{"formula": "reduced-density amorphous InGaZnO₄ (ρ = 5.53 g cm⁻³)", "case": "O atom (bonded to 2 In and 1 Zn; 3.65 Å from the defect) at an O vacancy holding two H (charge 0; as two H on metals; the missing O was bonded to 1 In, 1 Ga and 1 Zn; nearest metals Zn at 2.6 Å, In at 2.6 Å, Ga at 2.7 Å, Zn at 2.9 Å and Zn at 3.2 Å)", "xc": "r2SCAN", "remark": "not checked against measurements; a learned potential made the glass; with the core hole its sign may differ", "initial-state oxygen 1s core-electron binding energy minus its mean value in the film without defects [eV]": -0.52, "initial-state chemical shift of the O 1s XPS binding energy from the same atom's defect-free value [eV]": 0.08}